We ran r2SCAN+D3(BJ)-ATM on oxygen-site fluorine (F(O)) (site 2 of 4) in CaTiGe2O7 [C2] (1/21 substitution) and found that its net spin moment of the cell is 1 μB and its largest spin moment on one atom is 0.443 μB.
When the (100) face of AuCu2NiSn2 [C2/m] (film 19.5 angstroms in thickness) is calculated with HSE03 (remark: doubtful: it includes the strain energy of another functional's geometry), the surface energy is 0.88 J/m².
We ran r2SCAN meta-GGA on BaCa2Mg2In2 [R-3m] and found that its lattice constant a is 5.138 Å, its lattice constant c is 30.45 Å, its density is 3.547 g/cm³, its mean distance to the nearest neighbour is 3.192 Å and its shortest distance between two atoms is 2.968 Å.
When NiAuSn8Sb10 [Cmmm] is calculated with HSE06 hybrid DFT, the energy of formation is 0.09 eV per atom.
We ran HISS on iron-site ruthenium (Ru(Fe)) in Nb2Fe3Co [R-3m] (1/12 substitution) (remark: doubtful: the cell isn't fully relaxed) and found that its density of states within about 0.4 eV of the Fermi level is 0.488 states/eV per atom, its spin polarisation near the Fermi level is 36.33 %, its net spin moment of the cell is 40.94 μB and its largest spin moment on one atom is 3.407 μB.
When La4Y2Sb3P [Amm2] is calculated with r2SCAN meta-GGA, the computed band gap is 0.00 eV.
When the (10-10) face of YSc2S3 [P-3m1] (film 6.4 angstroms in thickness) is calculated with DFT-LDA, the density of states within about 0.2 eV of the Fermi level is 0.849 states/eV per atom.
When the (010) surface of CsSnF2Br [Cm] (3.6 Å film) is calculated with HSE12s, the computed smallest direct gap is 3.936 eV.
We ran DFT-LDA on TiTa2Ru5Al2 [P4/mmm] and found that its density of states within about 0.4 eV of the Fermi level is 0.447 states/eV per atom.
When the (010) face of CrIr5 [Cmmm] (film 17.0 angstroms in thickness) is calculated with DFT (PBEsol), the net moment is 0.12 μB per atom.
When a neutral Rh vacancy (12-fold site) in ZrRh5P [P4/mmm] (28-atom cell) is calculated with HSE06 hybrid DFT, the density of states within about 0.4 eV of the Fermi level is 0.499 states/eV per atom.
When Ba2NiGe [R3m] is calculated with DFT (PBEsol), the density of states within about 0.2 eV of the Fermi level is 0.812 states/eV per atom, the mean Fermi velocity is 2.707 10⁵ m/s, the shear modulus (Hill average) is 5.55 GPa, the Young's modulus (Hill average) is 14.93 GPa, the elastic constant C11 is 42.37 GPa and the elastic constant C12 is 20.03 GPa.
When AuAg4 [I4/mmm] is calculated with DFT (PBEsol) (remark: without LO-TO splitting), the top optical phonon is 169 cm⁻¹.
When the (010) face of Mg3S2Se [Immm] (film 7.9 angstroms in thickness) is calculated with PET-OMAD-S (machine-learned potential), the surface energy is 0.44 J/m².
When a (110) slab of Nb3Au2 (thickness of about 10 Å, with substitution of the outermost Nb by Ta) is calculated with r2SCAN meta-GGA, the density of states within about 0.2 eV of the Fermi level is 0.658 states/eV per atom.
We ran DFT (PBEsol) on a neutral Zn-on-Ga antisite in MgAg3ZnGa [P21/m] (36-atom cell) and found that its density of states within about 0.4 eV of the Fermi level is 0.268 states/eV per atom.
When a neutral platinum interstitial (Pt(i)) in Sr2Ir3PtGa4 [P-4m2] (30-atom simulation cell, with respect to the elemental phases) is calculated with TM (remark: doubtful: it includes the strain energy of another functional's geometry), the defect formation energy is 1.55 eV.
We ran rev-vdW-DF2 on the neutral sulfur vacancy (V(S)) (site 1 of 2) in Ge7S2SeTe4 [Cm] (cell size N_atoms = 42) and found that its computed gap between filled and empty levels is 0.024 eV.
We ran r2SCAN meta-GGA on Y2RhAl8 [P4/mmm] and found that its energy of formation is -0.59 eV per atom.
When the (11-20) face of CaIr2O6 [P-31m] (film 10.5 angstroms in thickness) is calculated with DFT-LDA, the computed band gap is 0.00 eV.
We ran EAM (force field) on NiCu2Al [I-4m2] and found that its bulk modulus is 75 GPa.
When hafnium-site ruthenium (Ru(Hf)) (15-fold site) in Hf3AlN [Cmcm] (1/18 substitution) is calculated with HISS, the density of states within about 0.4 eV of the Fermi level is 0.349 states/eV per atom.
When the (010) face of Al2GaP2As [Imm2] (film 7.8 angstroms in thickness) is calculated with DFT-LDA, the ionization potential is 5.62 eV.
When IrAlF6 [R-3] is calculated with HISS, the computed smallest direct gap is 5.775 eV.
When Au2AgIn [I-4m2] is calculated with DFT (PBEsol), the elastic constant C13 is 111.2 GPa, the elastic constant C33 is 150.0 GPa, the elastic constant C44 is 33.86 GPa, the Poisson's ratio (Hill average) is 0.403, the longitudinal speed of sound in a polycrystal is 3.374 km/s and the transverse speed of sound in a polycrystal is 1.359 km/s.
We ran AM05 on SnPtGe [F-43m] and found that its density of states within about 0.4 eV of the Fermi level is 0.387 states/eV per atom.
When K substituting for Sr in SrCa2ZnN [Pmmm] (1 in 6) is calculated with r2SCAN meta-GGA, the density of states within about 0.4 eV of the Fermi level is 0.646 states/eV per atom.
We ran r2SCAN meta-GGA on the (100) surface of CeNi2Si2 [I4/mmm] (6.0 Å film) and found that its net moment is 0.14 μB per atom.
We ran HSE06 hybrid DFT on the (100) face of Sr2ScO3Cl [P4/nmm] (film 6.1 angstroms in thickness) and found that its ionization potential is 5.13 eV.
When the (100) surface of Sc5GeTe4 [I4/m] (13.7 Å film) is calculated with HSE03, the work function is 3.12 eV.
We ran DFT (PBEsol) on neutral copper on the calcium site (Cu(Ca)) in Ca2Cu2PAs [P-6m2] (cell size N_atoms = 24) and found that its density of states within about 0.4 eV of the Fermi level is 0.135 states/eV per atom.
We ran PET-OMat-S (machine-learned potential) on Hf5Fe4Cu [P4/mmm] and found that its bulk modulus is 152 GPa.